Calculated properties

| crystal | case | functional | remark | absolute value of the vacuum-level discontinuity across the film [eV] |
|---|---|---|---|---|
| t-Hf0.5Zr0.5O2 (101) slab in vacuum (P42/nmc, 2 cation layers) | indexed on a 3.6 × 3.6 × 5.2 Å cell, Hf and Zr in alternate planes, with 4 × (O replaced by 2 F) on each face per 45 Å² cell | HSE06 on r2SCAN+rVV10 geometries | not checked against measurements; the film left that phase as it relaxed, and what it became depends on the search | 0.04 |
| antipolar Pbca HfO2 (201) slab in vacuum (8 cation layers) | indexed on a 10.0 × 5.2 × 5.0 Å cell, with 6 H2O taken up on each face per 74 Å² cell | r2SCAN on r2SCAN+rVV10 geometries | not checked against measurements; some molecules are loosely bound and turn easily; sensitive to the arrangement of H | 0.00 |